Calculated properties

compound	method	energy per unit interface area [J/m2]
LaSi contact on ZnO(000-1)	r2SCAN	-4.85
ErPt2 contact on AlGaN2(0001)	r2SCAN	1.16
Er on AlP(110)	r2SCAN	-1.51
Mg2La contact on β-Ga2O3(001)	r2SCAN	-3.96
Ca5Ag3 contact on Ge(111)	r2SCAN	-0.25
ZrAl3 contact on AlGaN2(10-10)	r2SCAN	1.01
CaPb3 on diamond(001)	r2SCAN	4.05
HfGa3 contact on GaN(000-1)	r2SCAN	0.48
Ta2C on ZnO(10-10)	r2SCAN	-1.70
TiCu2Al contact on N-terminated diamond(111)	r2SCAN	2.16
TiSi contact on InGaAs2(110)	r2SCAN	0.70
α-FeSi2 contact on Si(001), with Sn segregated at the interface	r2SCAN	1.18
Pt2Ge contact on CdZnTe2(001)	r2SCAN	0.88
ScSb contact on GaSb(110)	r2SCAN	0.67
TaIr3 contact on AlP(110)	r2SCAN	0.47
Sc on Ga2AsP(001)	r2SCAN	-2.26